beta-silicon nitride, interstitial titanium | r2SCAN meta-GGA (remark: the spin is unsure; a lower state may be missing) | local magnetic moment on the Ti atom in charge state +2, within its PAW sphere 1.67 μ_B | local magnetic moment on the Ti atom in charge state +1, within its PAW sphere 2.13 μ_B | local magnetic moment on the Ti atom in charge state 0, within its PAW sphere 1.43 μ_B | local magnetic moment on the Ti atom in charge state -1, within its PAW sphere 0.64 μ_B